Computed values

| Compound | Space group | System | Functional | Remark | Result |
|---|---|---|---|---|---|
| anatase TiO2 | I41/amd | N on O's site, net spin 1 μB at charge +4 and 2 μB at charge +3, in a metastable form at charge +4 | HSE06 | it has rearranged away from the named sites; one charge is never the lowest (negative U) | configuration-coordinate difference ΔQ between the q = +4 and q = +3 equilibrium geometries 5.72 amu^½ Å; maximum displacement of any atom between the q = +4 and q = +3 geometries 0.90 Å |
| reaction 9 Cu(P(CH3)3)Cp(g) + 7 Al(CH3)3(g) → Cu9Al4(s) + 3 Al(CH3)2Cp(g) + 6 CpH(g) + 9 P(CH3)3(g) + 15/2 C2H4(g) + 9/2 H2(g) | - | - | ωB97M-V with measured sublimation enthalpies and rev-vdW-DF2's formation energy of the solid | this method missed its lab check | reaction enthalpy at 298 K 2.06 eV |
| La₂Si₂O₇ in non-crystalline form | - | reaction Si-O + HF → Si-F + H-O of one molecule with one Si-O bond, at one 1.61 Å bond picked as typical, with the attacked Si bonded to 4 O, and the leaving O to 1 Si and 3 La at angles of 94°, 96° and 145° to the bond | r²SCAN+rVV10 | this method missed its lab check on reaction energies; a learned potential made the glass; other bonds change too; the search is unsure in glasses with a metal; the attacked bond doesn't fully break | overall reaction energy from the free gas molecule and guest-free glass to the product (negative if downhill) 0.45 eV |
| the reaction CH3OH* → CH3O* + H* on Ru(0001) precovered with 0.6 cymene per nm² | - | 1.59 nm² cell, cymene: p-cymene | harmonic transition-state theory on RPBE//rev-vdW-DF2 | - | base-10 logarithm of the forward reaction rate constant in s⁻¹ at 200 °C 7.1; base-10 logarithm of the forward reaction rate constant in s⁻¹ at 300 °C 8.1; base-10 logarithm of the forward reaction rate constant in s⁻¹ at 400 °C 8.8; log10 of the reverse rate coefficient in s⁻¹ per surface site at 300 °C, for unit coverages of the reacting species 4.0 |
| amorphous InGaZnO4 | - | reaction Ga-O + H2O → Ga-OH + H-O of one molecule with one Ga-O bond, at one 2.13 Å bond picked for a low transition state, with the attacked Ga bonded to 5 O, and the leaving O to 2 Zn, 1 In and 1 Ga at angles of 93°, 121° and 129° to the bond | PBE0-D3(BJ) on r²SCAN+rVV10 geometries | a learned potential made the glass; the molecule falls apart with no barrier | calculated band gap Eg of the simulation cell (Γ point, product) 3.27 eV |
| amorphous Ga-Zn-O with Ga:Zn = 2:1 | - | O atom (bonded to 2 Ga and 1 Zn; 2.40 Å from the defect) at an O vacancy (charge +2; the missing O was bonded to 2 Ga and 1 Zn; nearest metals Ga at 2.3 Å, Ga at 2.5 Å, Ga at 2.6 Å, Zn at 3.1 Å and Ga at 3.4 Å) | HSE06 on r²SCAN geometries | such values missed their lab check; a learned potential made the glass | ¹⁷O QCC (C_Q) 5.50 MHz |
| monoclinic HfO2 | P21/c | C on O's site next to a vacancy of O, on the O site with 4 Hf neighbours at a mean 2.20 Å and the O site with 3 Hf neighbours at a mean 2.08 Å, net spin 1 μB at charge +3 and 0 μB at charge +2, in a metastable form at charge +3 | r²SCAN + one-dimensional multiphonon theory with HSE06 coupling | it has rearranged away from the named sites; one charge is never the lowest (negative U); the host also self-traps holes; the repulsion is overstated; such values missed their lab check badly, and real capture can be far faster | direct nonradiative multiphonon hole capture cross section at T = 300 K, initial charge state +2 1.6e-20 cm² |
| polar orthorhombic (Pca21) HfO2 with La on 12.5% of the cation sites and compensating vacancies on 3.12% of the O sites, with the dopants filling adjacent cation planes in turn, normal to the polar phase's b axis | - | stress-free, Hf28La4O62 cell | r²SCAN+rVV10 | - | average Bader charge per La atom 2.13 e; average Bader charge per Hf atom 2.72 e; average Bader charge per O atom -1.36 e |
| Ge-Si bond breaking by H2O in the water-solvated GeH₂(SiH₃)-SiH₃ cluster model of SiGe | - | 2 further explicit waters, in pure water, direct path with no adduct | ωB97M-V/C-PCM//B3LYP-D4 | this method missed its lab check | complexation free energy at 25 °C (reactant complex minus separated reactants) 36.1 kJ mol⁻¹; relative free energy of the TS (Ge-O formation, Ge-Si cleavage and H transfer, separated reactants = 0, 25 °C) 216.2 kJ mol⁻¹; free energy of the product complex with respect to the isolated reactants at 25 °C 36.6 kJ mol⁻¹ |
| gaseous SnEt2Cl | - | name: chlorodiethyltin | binary-encounter-Bethe (BEB) theory on Hartree-Fock orbitals with an ωB97M-V threshold | this method missed its lab check | maximum total electron-impact ionization cross section 18.3 Å² |
| beta-gallium oxide | - | Ce on the Ga site (Ce(Ga)), octahedral Ga site, charge +1 | r2SCAN | - | on-site force constant of Ce along the softest direction 15.9 eV/Å²; Ce self-force constant in the principal direction of intermediate stiffness 22.5 eV/Å²; on-site force constant of Ce along the stiffest direction 27.3 eV/Å² |
| α-cristobalite SiO₂(101) slab bearing 4.9 single silanols (≡Si-OH) per square nanometer of surface | - | band of the Si-O stretch of OH bonded to Si (mixed with the motion of the slab's own bonds; bend of OH bonded to Si; the lower in wavenumber of 2 such; one mode per cell) at the reacting site after the step O-HfI3* + H → O-HfI2* + HI (earlier: HfI4 binds at O-H and loses I as HI), 1.6 nm² cell | rev-vdW-DF2 | not checked against measurements; the product may have lower forms; less sure, as it couples to atoms that were held | IR intensity per cell from the dynamic dipole normal to the surface 24 km/mol |